Simulation summary

compound, symmetry, case, theory, remark, energy of formation [eV]
Hf5Fe2Au, #140, "neutral iron-on-gold antisite defect, 32-atom supercell, elemental reference states", DFT-HSE06, doubtful: it includes the strain energy of another functional's geometry, 3.25
HfTiSnS6, -, "neutral S vacancy (site 1 of 2) in a sheet, 36-atom cell, from the pure elements", DFT-HSE06, doubtful: it includes the strain energy of another functional's geometry, 1.41
Zr2Se3Te, #12, "neutral selenium vacancy defect (site 3 of 3), 36-atom supercell, elemental reference states", r2SCAN+rVV10, -, 3.32
In2GaP3, #31, "neutral phosphorus interstitial, 24-atom supercell, elemental reference states", TPSS, doubtful: it includes the strain energy of another functional's geometry, 2.89
Sc8As3PTe3, #166, "neutral arsenic-on-tellurium antisite defect, 30-atom supercell, elemental reference states", DFT-PBEsol, -, -0.16
Sn4BiTe5, #166, "neutral tellurium vacancy defect (site 1 of 3), 30-atom supercell, elemental reference states", mBEEF, doubtful: it includes the strain energy of another functional's geometry, 1.17
Ni, #166, "neutral nickel interstitial, 27-atom supercell, elemental reference states", DFT-r2SCAN, -, 5.15
Mg2ZrO4, #227, "neutral magnesium vacancy defect, 28-atom supercell, elemental reference states", MACE-MPA-0 (machine-learned potential), -, 7.80
InBi4Te7, #164, "neutral tellurium vacancy defect (site 3 of 4), 36-atom supercell, elemental reference states", r2SCAN+D3(BJ), -, 1.83
Ta2Mo2S3Se5, #156, "neutral selenium vacancy defect (site 1 of 5), 48-atom supercell, elemental reference states", DFT-HSE06, doubtful: it includes the strain energy of another functional's geometry, 3.27
Cd4Zn4SSe7, #156, "neutral cadmium vacancy defect (site 4 of 4), 48-atom supercell, elemental reference states", DFT-r2SCAN, -, 3.32
Mg14NiSn, #38, "neutral tin interstitial, 32-atom supercell, elemental reference states", PET-OMat-S (machine-learned potential), doubtful: a label or description may not fit the structure that was computed, 0.00
CdZn3S2Te2, Pm, "neutral Te-on-Zn antisite (site 3 of 3), 32-atom cell, from the pure elements", DFT-r2SCAN, -, 3.24
In2Ga4PAs5, #8, "neutral gallium vacancy defect (site 3 of 4), 36-atom supercell, elemental reference states", PET-OMat-S (machine-learned potential), -, 3.01
Ga5AlAs6, #157, "neutral gallium vacancy defect (site 1 of 2), 36-atom supercell, elemental reference states", r2SCAN+rVV10, doubtful: it includes the strain energy of another functional's geometry, 3.80
YGeBi, #63, "neutral bismuth vacancy defect, 30-atom supercell, elemental reference states", DFT-r2SCAN, doubtful, -0.72